First-principles data

Crystal & Space group & Case & experimental value & Theory & Remark & Result \\
\hline
CoNiNd2O6 & P21/c, monoclinic & - & - & DFT (r2SCAN) & - & density 7.49 g/cm³; energy above competing phases -9 meV/atom \\
TiZr2Pb3O9 & P3m1, trigonal & - & - & hybrid DFT (HSE06) & - & calculated band gap 4.01 eV \\
La2NH & R-3m, rhombohedral & - & - & DFT (r2SCAN) & - & formation energy -1.05 eV per atom \\
Cu2SrGeSe4 & Ama2, orthorhombic & (031) facet & - & DFT (r2SCAN) & may be polar & surface energy 0.47 J/m² \\
KPtSb2 & Cmcm & - & - & r²SCAN+rVV10 & - & density 7.30 g/cm³; energy above competing phases 64 meV/atom; cohesive energy 3.64 eV/atom; states at Fermi level 0.35 per eV per atom \\
ordered Mg0.75Zn0.25S & Pmn21, orthorhombic & (230) facet & - & DFT (r2SCAN) & - & surface energy 0.59 J/m² \\
InCu4 & I4/m, tetragonal & - & - & DFT (r2SCAN) & - & calculated band gap 0.00 eV \\
Ti2AlN & P63/mmc & - & density 4.3 g/cm³ & r²SCAN+rVV10 & - & density 4.37 g/cm³; energy above competing phases -40 meV/atom; cohesive energy 5.92 eV/atom; states at Fermi level 0.46 per eV per atom \\